First-principles data

Within HLE16, AgIn2AlF6 (space group Fm-3m) is found to have a hole conductivity effective mass (directional harmonic mean) of 3.221 m0.

Within r2SCAN+D3(BJ), HfSnS3Se (space group Cm) is found to have a ρ_calc of 5.559 g/cm³, a ⟨dNN⟩ of 2.581 Å, a length of lattice vector a of 6.380 Å, a b of 3.683 Å, a unit-cell parameter c of 12.01 Å and a conventional unit cell angle β of 90.00 deg.

Within r2SCAN+D3(BJ), hafnium zirconium carbide (Hf2Zr2C) (space group P-3m1) is found to have a volume per atom of 18.9 A^3/atom.

Within PET-MAD-S 1.6 (machine-learned potential), calcium mercury chloride (CaHgCl2) (space group R-3m) is found to have an elastic tensor component C44 of 0.78 GPa, a Poisson's ratio (Hill) of 0.251, a vL (polycrystal) of 1.721 km s⁻¹, a transverse wave speed cT in a polycrystalline solid of 0.993 km s⁻¹ and a Debye temperature (elastic) of 101.0 K.